Computed values

PBEsol+D3 run on SrCaCl4 in P4/mmm, no. 123 (remark: doubtful: it includes the strain energy of another functional's geometry) finished: ΔH_mix relative to SrCl2 (Fm-3m) and CaCl2 (Fm-3m) = 6.934 meV/atom